Simulation summary

[LDA on PBEsol geometries] copper (Cu) (space group Fm-3m, no. 225), randomly distributed Ti_Cu substitutional defects, 5.8 per 100 lattice sites: DOS at EF = 0.43 states/(eV atom)
[PBEsol + non-self-consistent spin-orbit coupling on rescaled r²SCAN geometries] PdSi (space group Pnma), free-standing 0.93 nm diameter [001] nanowire, 28 atoms per repeat, as Pd14Si14 (remark: partly reconstructed from the ideal cut): DOS at EF = 0.228 states/(eV atom)